Q: What does r²SCAN+rVV10 give for the reaction SiMe3(NEt2) → SiMe3* + NEt2* (with one of the surface's OH pulled off it and onto the Si, so that the unit has no bond to the surface; SiMe3(NEt2) = (diethylamino)trimethylsilane) on amorphous HfO2 with 6.7 OH per nm² (1.19 nm² cell) (remark: not checked against measurements; a product has no bond to the surface, and might desorb; one patch of a glass that a learned potential made)?
A: The E(adsorbed products) − E(separated reactants) is -0.62 eV.